We ran PBEsol on a Si-for-Mg substitution (Si_Mg) (site 2 of 2) in beta-MgMoO₄ (1/4 substitution) and found that its net spin moment of the cell is 0.000 μB and its largest spin moment on one atom is 0.346 μB.
When the (001) surface of Ni8Te [I4/mmm] (7.2 Å film) is calculated with vdW-DF2, the work function is 5.12 eV.
We ran PBEsol on a Mg-for-Ti substitution (Mg_Ti) in Ti₃Sn [Pm-3m, no. 221] (1/24 substitution) and found that its substitution energy is 0.38 eV.
When 4H(a)-TaSe₂ is calculated with r²SCAN, the density of states within about 0.4 eV of the Fermi level is 0.635 states/eV per atom.
When a (101)-oriented film of LaRu₂Sb₂ (film thickness ~8 Å, plane indexed on the ordered lattice, P replacing the outermost Sb atoms) is calculated with r²SCAN, the work function is 4.40 eV.
When a neutral Al-on-Ga antisite in InGa6AlN8 [F-43m] (32-atom cell) is calculated with DD-r2SCANH, the theoretical widest gap near the Fermi level is 3.053 eV and the theoretical gap between filled and empty levels is 3.053 eV.
We ran HISS on a (11-20) slab of V₃Mo₂ [R-3m, no. 166] (slab thickness = 4.2 Å) and found that its density of states within about 0.2 eV of the Fermi level is 1.085 states/eV per atom.
We ran r2SCAN+rVV10 on a (100) slab of YNiSiN [P4/nmm, no. 129] (slab thickness = 9.0 Å) and found that its density of states within about 0.2 eV of the Fermi level is 0.565 states/eV per atom.
We ran PBEsol on neutral N in an interstitial position (Nᵢ) in Ag₇Cu [Fm-3m, no. 225] (calculated in a cell of 32 atoms) and found that its density of states within about 0.4 eV of the Fermi level is 0.316 states/eV per atom.
We ran r²SCAN on an As-for-Sn substitution (As_Sn) in ilmenite ZnSnO₃ (1/8 substitution) and found that its lattice constant a is 5.284 Å, its lattice constant c is 14.08 Å, its mean distance from the doped site to its 6 nearest neighbours is 1.895 Å and its change in volume per atom is -0.422 %.
We ran LDA on Sc₂BiS [R-3m, no. 166] and found that its theoretical band gap is 0.00 eV.
When CoAgAl₂ [Fm-3m, no. 225] is calculated with PBEsol, the bulk modulus is 148 GPa.
When a (11-20) slab of Li₂Ba₂SbBi [P-6m2, no. 187] (slab thickness = 4.9 Å) is calculated with PET-OMat-S (machine-learned potential), the surface energy is 0.47 J/m².
We ran PBEsol on a (11-20) slab of Nb₂GaC [R-3m, no. 166] (slab thickness = 9.4 Å) and found that its work function is 3.66 eV.
When neutral H in an interstitial position (Hᵢ) in TiPtCuAl [F-43m, no. 216] (calculated in a cell of 32 atoms) is calculated with HSE06, the density of states within about 0.4 eV of the Fermi level is 0.161 states/eV per atom.
We ran r2SCAN+D3(BJ) on a Sb-for-Ge substitution (Sb_Ge) (next to 1 Ge and 3 P) in Ge₃AsP₂ [C2/m, no. 12] (1/18 substitution) (remark: doubtful) and found that its substitution energy is 1.42 eV.
When CoSi [Pnma, no. 62] is calculated with r2SCAN+rVV10, the volume is 11.3 Å³ per atom.
When a (010) slab of Be₂Zn₃SSe₄ [Cm, no. 8] (slab thickness = 5.7 Å) is calculated with HSE06, the electron affinity is 3.46 eV.
When an Y-for-Zr substitution (Y_Zr) in ZrRuI₆ [P31m, no. 157] (1/6 substitution) is calculated with PET-OMat-S (machine-learned potential) (remark: doubtful: it includes the strain energy of another functional's geometry), the substitution energy is -1.07 eV.
When a Cd-for-Ge substitution (Cd_Ge) in β-MoGe₂ (1/18 substitution) is calculated with HSE06, the substitution energy is 1.95 eV.
We ran vdW-DF on a Sn-for-In substitution (Sn_In) in La₂Ag₄InGa₃ [P-4m2, no. 115] (1/4 substitution) (remark: doubtful: it includes the strain energy of another functional's geometry) and found that its substitution energy is -0.13 eV.
We ran PBEsol on a neutral Pd vacancy in YPdGa2Al4 [P4/mmm] (32-atom cell) and found that its density of states within about 0.4 eV of the Fermi level is 0.257 states/eV per atom.
When CsLi₂Sb [Pmmn, no. 59] is calculated with PET-MAD-S 1.6 (machine-learned potential), the lowest optical phonon at the zone centre (negative if imaginary) is 38.21 cm⁻¹.
We ran LDA on a neutral H interstitial in In6AlAs6Sb [R3m] (42-atom cell, from the pure elements) (remark: doubtful: it includes the strain energy of another functional's geometry) and found that its formation energy is 0.76 eV.
When ZrFe₂OsB₂ [Cmmm, no. 65] is calculated with MACE-MPA-0 (machine-learned potential) (remark: doubtful: the cell and its end members may not have kept one structure), the energy of mixing from ZrFe3B2 and ZrOs3B2 in the P6/mmm structure is -18.02 meV/atom.
When a (010) slab of Sr₃As₂ [Immm, no. 71] (slab thickness = 8.9 Å) is calculated with sX-LDA, the theoretical band gap is 0.34 eV.
When K₂ScInO₄ [P2/m, no. 10] is calculated with r²SCAN (remark: doubtful), the hole mass (harmonic mean over directions) is 1.311 m_e.
When a (10-10) slab of Hf₃Au₂CuAl₃ [P-62m, no. 189] (slab thickness = 17.5 Å) is calculated with r²SCAN, the mean distance to the nearest neighbour is 2.628 Å, the distance between the film's outermost nuclei is 15.91 Å and the shortest distance between two atoms is 2.525 Å.
We ran r²SCAN on K₂PbSeTe [P2₁/m, no. 11] and found that its formation energy is -1.01 eV per atom.
We ran r2SCAN-L on a (010) slab of Sc₆As₅Se [C2/m, no. 12] (slab thickness = 11.5 Å) and found that its work function is 3.91 eV.
We ran AK13 on a N-for-O substitution (N_O) (next to 1 Ge) in U₂SiGeO₈ [I-4, no. 82] (N doping level: 6.25%) and found that its net spin moment of the cell is 6.998 μB and its largest spin moment on one atom is 1.938 μB.
We ran r²SCAN on a neutral missing Cu atom (v_Cu) (site 5 of 6) in Mg₃Cu₈Zn [Cm, no. 8] (36-atom cell, μi = μi(pure element)) and found that its formation energy is 1.08 eV.